| Compound | Symmetry | Theory | Remark | Enthalpy of formation [eV per atom] |
|---|---|---|---|---|
| AlSbSe | P2₁/m | r2SCAN+D3(BJ) | - | -0.5 |
| V₂Zr₂Si₃ | C2/m | N12 | doubtful: it includes the strain energy of another functional's geometry | -0.7 |